Computed values

1. Si dangling bond with two Si and one O back bonds near the Si(001)/SiO2 interface, 1.2 Å into the Si from interface 1, total charge 0, reaction: Si• + NH3 → Si-NH2 + H: hybrid DFT (HSE06) (remark: one path at one site in one model; the bonds that change differ from those named; the released atom ends up bonded, not free; only one step of a longer route, starting from an intermediate; not checked against measurements) energy of the transition state relative to the neutral dangling bond alone and NH3 in the gas 0.31 eV
2. Si dangling bond backed by three C near the nitrided SiO2/4H-SiC interface on the polar faces, 0.7 Å into the 4H-SiC from interface 1, the Si face, (0001), of 4H-SiC against nitrided SiO2, total charge 0, reaction: Si• + NH3 → Si-NH2 + H: DFT (r2SCAN) (remark: one path at one site in one model; the bonds that change differ from those named; not checked against measurements) energy of the transition state relative to the neutral dangling bond alone and NH3 in the gas 0.71 eV, energy of the final state relative to the neutral dangling bond alone and NH3 in the gas 0.41 eV
3. near-interface As dangling-bond trap with Al, Ga and In back bonds (one of each) for Al2O3 on As-terminated In0.5Ga0.5As(001), 1.1 Å into the In0.5Ga0.5As from interface 1, the upper As-terminated (001) face of In0.5Ga0.5As against Al2O3, total charge 0, reaction: among the atoms of As• + NH3, a step that breaks As-As and N-H and forms As-H and As-N: DFT (r2SCAN) (remark: one path at one site in one model; a more direct path may be much lower; not checked against measurements) energy of the transition state relative to the neutral dangling bond alone and NH3 in the gas 0.64 eV